DFT results

| Crystal | Space group | Theory | ΔHf [eV/atom] |
|---|---|---|---|
| NiB8 | P-1 | r²SCAN | 0.00 |